formula, case, method, remark, result
reaction CuCl* → Cu* + Cl* on Al-terminated θ-CuAl2(001) precovered with 2.7 Al per nm², 1.46 nm² cell, r2SCAN+rVV10//rev-vdW-DF2, this method puts whole depositions too far uphill; the surface itself rearranges; an adsorbed state may be short-lived, reaction energy with each species adsorbed separately -0.40 eV
monoclinic hafnium oxide, "(C_O–Cu_i) defect complex, charge -1, at a 4-fold site of O, C1 symmetry", HSE06 at r2SCAN's lattice, -, C–Cu bond length at the defect 1.927 angstrom
amorphous In-Ga-Zn oxide (In:Ga:Zn = 3:2:1), "In atom (bonded to 6 O; 3.74 Å from the defect) at an O vacancy (charge +2; the missing O was bonded to 2 In and 2 Ga; nearest metals In at 2.2 Å, Ga at 2.2 Å, Ga at 2.3 Å, In at 2.4 Å and In at 3.0 Å)", HSE06 on r2SCAN geometries, "such values missed their lab check, which had only other elements; a learned potential made the glass; includes a lasting rearrangement of the glass", ¹¹⁵In NQCC (C_Q) 316 MHz
the aqueous cleavage of the Ta-O bond of TaO(OH)2-OTaO(OH)2 (a cluster model of Ta2O5) by two HF, "3 further explicit waters, etchant at 1 mol/L, its parts already together, a path on which the metal first binds the new group", ωB97M-V/C-PCM//B3LYP-D4, "this method missed its lab check; includes the metal's uptake of water; the metal may hold too few waters; forms with a further bridge, which can be much lower, were left out", "Gibbs free energy of the fourth transition state (2 H transfers) relative to the separated reactants at 25 °C -133.5 kJ/mol; Gibbs energy of the fourth intermediate relative to the separated reactants (with the bond whole and a new group other than water on the metal, 25 °C) -201.2 kJ/mol; ΔG‡ of TS5 measured from the separated reactants (2 H transfers, 25 °C) -142.5 kJ/mol; Gibbs energy of the fifth intermediate relative to the separated reactants (with the bond whole and a new group other than water on the metal, 25 °C) -144.3 kJ/mol; relative Gibbs energy of the post-reaction complex (25 °C, separated reactants as zero) -196.3 kJ/mol"